Calculated properties

With rev-vdW-DF2, we obtain for Si3H8/C54-TiSi2(111) (Si-terminated, Si precoverage 8.8 nm⁻²) (1.36 nm² surface supercell) a Bader charge on the adsorbate (net) of -0.06 e, an adsorbate-induced work function change of -0.05 eV and a highest adsorbate normal-mode frequency (harmonic approximation) of 2150 cm⁻¹.
With r2SCAN+rVV10, we obtain for antipolar Pbca Hf0.5Zr0.5O2 co-doped with 12.5% La on the cation sublattice and 6.25% F on the anion sublattice (no applied stress, one SQS realization with cell contents Hf14Zr14La4O60F4) (remark: not checked against measurements) a shortest pseudocubic lattice parameter of 5.111 Å, an intermediate pseudocubic lattice parameter of 5.168 Å and a pseudocubic long-axis length of 5.301 Å.
With r2SCAN+rVV10 + harmonic transition-state theory on rescaled r2SCAN geometries and vibrations, we obtain for Cl_i diffusion in Al3Sc (scandium trialuminide) (Pm-3m) (p(HCl) = p(H2) = 1 bar, assuming a dilute solution and no compound formation) (remark: not checked against measurements) a log10 permeability in atoms/(m·s) at 100 °C of -45.8, a log10 permeability in atoms/(m·s) at 400 °C of -17.5 and a log10 permeability in atoms/(m·s) at 800 °C of -4.3.
Calculations on the first transition state in the aqueous cleavage of the Si-Ge bond of SiH2(OH)-GeH3 (a cluster model of SiGe) by water (3 further explicit waters, in pure water, associative path; at this point: Si-O forms and 2 H transfers) with ωB97M-V/SMD//B3LYP-D4 yield a Wiberg bond order between the central Si and the leaving Ge of 0.65, an IAO charge on the central Si atom of 1.12 e, a q_IAO(leaving Ge) of -0.09 e and a WBI(Si–O, forming) of 0.52.
Calculations on Zn in place of one Rh atom 0.8 Å below the Si-terminated MnP-type RhSi(011) surface (axes b < a < c) with rev-vdW-DF2 (remark: this method missed its lab check on pure metals) yield an E_f(Zn_Rh) with respect to solid Zn and Rh of 1.35 eV and a seg. energy (ref. like site at depth 3.3 Å, negative favors this site) of -0.47 eV.
With r2SCAN+rVV10//rev-vdW-DF2, we obtain for the reaction NH3* → NH2* + H* on Mo(110) precovered with 6.2 Br per nm² (1.12 nm² cell) (remark: the same calculation in rev-vdW-DF2 missed its lab check on clean surfaces' barriers; any barrier to entering the layer is left out) an ETS − E(gas-phase reactant) of -0.16 eV.
With transition-state theory on optB88-vdW//r2SCAN+rVV10, we obtain for tetrakis(dimethylamido)hafnium adsorbed on a full inhibitor layer of bis(dimethylamino)dimethylsilane (bound by SiMe2(NMe2)2 + H* → SiC4H12N* + C2H7N; 2.0 per nm²), less one molecule per cell, on amorphous TiO2 with 4.1 OH per nm² (1.46 nm² cell, gas at 10 Pa) (remark: not checked against measurements; one patch of a glass that a learned potential made; with estimated vibrations) a log₁₀ of the equilibrium fractional surface coverage of the undissociated molecule at 250 °C, reactions excluded of -0.1.
With r2SCAN meta-GGA, we obtain for an ordered alloy with Al on 1 of 16 Si sites in Si (silicon) (Fd-3m) (electrically neutral F-43m cell of Si15Al, tensile test along [111], fully relaxed apart from the imposed strain) a shortest interatomic distance d(Si–Si) at the highest stress for pairs that were neighbours before straining of 2.37 Å, a d_max(Si–Si) at peak stress over the neighbour pairs of the undeformed lattice of 2.86 Å, a minimum Si–Al distance at maximum stress among atoms that are neighbors in the unstrained crystal of 2.51 Å and a d_max(Si–Al) at peak stress over pairs that are neighbors at zero strain of 2.69 Å.
Calculations on the gas-phase reaction As(NEt2)3 + NH3 → As(NH2)(NEt2)2 + HNEt2 with PBE0-D3(BJ) yield an absolute value of the TS imaginary frequency of 185 cm⁻¹, a d(N-H) of the breaking bond in the transition state of 1.557 Å, a d(As-N) of the breaking bond in the transition state of 2.089 Å, a forming N-H bond length in the transition state of 1.100 Å and a forming As-N bond length in the transition state of 2.355 Å.
With harmonic transition-state theory on rev-vdW-DF2, we obtain for RuH2* + H* → RuH* + H2* on Ru/Si-terminated CsCl-type RuSi(110) (remark: this method missed its lab check on barriers; the path may rise further; only an estimate, as no saddle converged) a common logarithm of the rate constant of the forward reaction in s⁻¹ per site, at 200 °C and unit coverages of 6.4, a common logarithm of the rate constant of the forward reaction in s⁻¹ per site, at 300 °C and unit coverages of 7.5, a common logarithm of the rate constant of the forward reaction in s⁻¹ per site, at 400 °C and unit coverages of 8.2 and a log10 kb (s⁻¹ per site, unit coverages) at 300 °C of 12.1.
Calculations on an In atom (bonded to 4 O; to 5 O without the defect; 3.42 Å from the defect) at an O vacancy (charge 0; the missing O was bonded to 3 In; nearest metals In at 1.5 Å, In at 2.0 Å, In at 2.3 Å, In at 3.4 Å and In at 3.6 Å) in amorphous In2O3 with HSE06 on r2SCAN geometries (remark: such values missed their lab check, which had only other elements; a learned potential made the glass; it may ionize in a larger cell) yield a QCC C_Q for In-115 of 280 MHz.
With r2SCAN-D4/SMD//B3LYP-D4, we obtain for the aqueous cleavage of the Si-N bond of Si(OH)3-NHSiH3 (a cluster model of silicon nitride) by water (helped by NH4⁺) (with 3 extra explicit water molecules and 1 M etchant, via an associative route) (remark: this method missed its lab check; the change with temperature is unreliable; ωB97M-V's Si-N barriers are far below those from measured etch rates) a log10 k (Eyring, per bond, k in s⁻¹, 80 °C, 1 M etchant) of 2.7.